Computed values

Compound & Case & Method & Remark & Vertical emission energy if radiative (electron capture at charge 0) [eV] & Vertical photoionization energy (electron release from charge -1) [eV] \\
\hline
m-hafnium oxide & Sn-for-Hf substitution next to a H interstitial defect, spin-polarized, total moment 1 μB at charge state 0 and 0 μB at charge state -1, not the lowest-energy structure but a metastable one at charge state -1 & HISS & one charge is never the lowest (negative U); such values missed their lab check & 0.56 & 3.16 \\